First-principles data

r2SCAN+rVV10 gives Ba5Sb3F in I4/mcm a highest mode slope of 10.3 cm-1/GPa, a highest mode Gruneisen parameter of 1.25, a least Gruneisen parameter of modes from 50 cm-1 of 0.2 and a bulk modulus of 30 GPa. r2SCAN+rVV10 predicts that Ca4AsNTe in Cmcm has a rms displacement at 298 K (Ca, a) of 0.115 Å, a rms displacement at 298 K (Ca, b) of 0.104 Å, a rms displacement at 298 K (Ca, c) of 0.112 Å, a rms displacement at 298 K (As, a) of 0.104 Å, a rms displacement at 298 K (As, b) of 0.086 Å and a rms displacement at 298 K (As, c) of 0.106 Å. r2SCAN+rVV10 gives Zr2TeS3 in C2/m a mean on site force constant (Zr) of 157 N/m, a mean on site force constant (Te) of 107 N/m and a mean on site force constant (S) of 122 N/m. r²SCAN gives zinc-blende BePo in F-43m a static permittivity of 9.7.